Calculated properties

* P-doped silica glass (PSG, atomic P/Si = 1/8, Si32P4O74 supercell), reaction Si-O + HCl → Si-Cl + H-O of one molecule with one Si-O bond, at a typical Si–O–Si linkage of 156°, breaking bond 1.63 Å, target Si bonded to 4 O, leaving O to 2 Si: r2SCAN on r2SCAN+rVV10 geometries (remark: barely checked against measurements; the glass is a bond-switching model; probably about 0.2 eV too low, to judge by coupled cluster on molecules; the highest of 3 saddles; a higher saddle may lie on the way) ETS (vs. free gas + empty glass) 2.10 eV, barrier height from the molecule's lowest-energy configuration adjacent to the bond 2.30 eV
* elementary step Ta(NH)Br5* → Ta(HBr)NBr4* on the N termination of ε-TaN(10-11): harmonic transition-state theory on rev-vdW-DF2 (remark: this method missed its lab check on barriers; only an estimate, as no saddle converged) log10(kf/s⁻¹) at 200 °C 3.4, log10(kf/s⁻¹) at 300 °C 5.4, log10(kf/s⁻¹) at 400 °C 6.8, log10(k_rev/s⁻¹) at 300 °C 11.9
* clean TiN(100) surface, full inhibitor layer of pyridine (bound by pyridine → C5H4N* + ½ H2), 1.78 nm² supercell, coverage of 4.5 molecules/nm²: rev-vdW-DF2//r2SCAN+rVV10 (remark: r2SCAN+rVV10 missed its lab check on layers' densities and losses; its electronic state is in doubt) mean reaction energy, ΔE_rxn, per molecule -0.62 eV, reaction energy of re-inserting the least stable molecule into the layer -0.32 eV
* Ta-terminated rock-salt TaN(111) / Al-terminated θ-CuAl2(110) junction, bottom layer named first, 7:3 surface-cell coincidence, residual strain ≤ 1.6%, close-packed rows at 17° to those of the preceding crystal: r2SCAN + Landauer transport (remark: this method missed its lab check on sharp joins of pure metals; an idealized interface; may not be converged; a lower structure may exist) RA 2.57 fΩ m², ⟨R⟩ for electrons incident from the bottom TaN 82.5 %, average electron reflection probability on incidence from the upper CuAl2 67.3 %, ballistic Landauer conductance per unit area 0.2916 ×10¹⁵ S/m²
* In3Ni2 (P-3m1), r2SCAN-optimized geometry: PBEsol + Boltzmann transport with a constant mean free path (remark: the same calculation in r2SCAN missed its lab check) ordinary Hall coefficient R0 at 295 K in a weak field parallel to a (negative for electron-like carriers) 1.64 ×10⁻¹⁰ m³/C, low-field ordinary RH (295 K, H ∥ c) 3.03 ×10⁻¹⁰ m³/C, low-field ordinary Hall constant at 295 K, averaged over field directions (positive if hole-like) 2.10 ×10⁻¹⁰ m³/C
* an extra In atom in amorphous Al3O3N, mean over cells' lowest sites: PBEsol on r2SCAN geometries (remark: not checked against measurements; a learned potential made the glass) (3+/1+) CTL above the VBM 1.31 eV
* interstitial O in a stack of orthorhombic Hf0.5Zr0.5O2 between TiN(111) electrodes with 5.6 more O per nm², d = 1.2 Å from the electrode's outermost plane, interface 1, 6.3×10¹³ cm^-2: r2SCAN (remark: one site in one model; the defect moves or rebonds away from this site; not checked against measurements) E_f(EF,electrode) relative to molecular O2 -4.62 eV
* defect complex V_O + 2 H near the heterointerface of an amorphous Al2O3 film on amorphous InGaZn4O7, z = 1.0 Å into amorphous InGaZn4O7, with z = 0 at interface 1: TASK (remark: one site in one model; one charge is only metastable; the same calculation in HSE06 missed its lab check) +2/+1 CTL referenced to the VBM of amorphous InGaZn4O7 4.11 eV
* gas-phase abstraction Ir(EtCp)(chd) + CH3 → Ir(cyclo[CH2CHCHCHCHCH])(EtCp) + CH4, chd: 1,3-cyclohexadiene: r2SCAN-D4//ωB97X-D3(BJ) (remark: the same calculation in ωB97M-V missed its lab check on activation energies) Δ‡H at 298 K (doublet PES, referenced to separated reactants) 18.0 kJ/mol
* CHCHCHCHC on Al/Rh-terminated RhAl(110): optB88-vdW//rev-vdW-DF2 (remark: the same calculation in rev-vdW-DF2 missed its lab check) formation energy w.r.t. CH4(g) + H2(g) 6.42 eV
* amorphous In-Zn oxide (In:Zn = 1:3), O atom (bonded to 1 In and 3 Zn; 2.64 Å from the defect) at an O vacancy holding one H (charge -1; as H on metal; the missing O was bonded to 1 In and 3 Zn; nearest metals Zn at 2.0 Å, Zn at 2.1 Å, Zn at 2.4 Å, In at 2.5 Å and Zn at 3.1 Å): r2SCAN (remark: not checked against measurements; a learned potential made the glass; it may ionize in a larger cell; metals trap two of the electrons, and in HSE06 such forms are almost never as stable as charge +1; includes a lasting rearrangement of the glass; without the cell's charged background, about 0.2 eV higher per unit of positive charge; with the core hole its sign may differ) initial-state O 1s core-level binding energy shift relative to the O average in the defect-free film -0.15 eV, O 1s binding energy shift in the initial-state approximation, relative to the same atom without the defect 0.38 eV
* hexafluorobutadiene adsorbed on a free monolayer of h-BN, molecular adsorbate, areal density 0.74 nm⁻²: ωB97M-V//r2SCAN+rVV10 (remark: not checked against measurements) ΔE_ads (negative means binding) -0.47 eV